Calculated properties

B2 CoFe in Pm-3m; PBEsol+DMFT; largest lasting moment of a d shell in the paramagnet: 2.412 μB; largest instantaneous moment of a d shell: 2.679 μB
L12 GaFe3, +1% isotropic strain within the (001) plane; PBEsol+DMFT; largest lasting moment of a d shell in the paramagnet: 1.880 μB; largest instantaneous moment of a d shell: 2.371 μB
FeS in P4/nmm; PBEsol+DMFT; largest lasting moment of a d shell in the paramagnet: 0.265 μB; largest instantaneous moment of a d shell: 1.805 μB; mass enhancement of the quasiparticles: 1.447
VGe2 in I4/mmm, +5.4% shear strain between [001] and [110]; PBEsol+DMFT; largest lasting moment of a d shell in the paramagnet: 0.208 μB; largest instantaneous moment of a d shell: 1.906 μB; mass enhancement of the quasiparticles: 1.257